| crystal | case | method | remark | stable charge from the valence band maximum to the conduction band minimum of Si₀.₅Ge₀.₅ [e] |
|---|---|---|---|---|
| Ge dangling bond (backed by two Si and one Ge) with added OH near the interface of SiO2 on relaxed Si0.5Ge0.5(001) | 0.5 Å deep in Si₀.₅Ge₀.₅, measured from interface 2 | HISS | one site in one model; shallow levels aren't counted; a lower structure may be missing | 0.00 |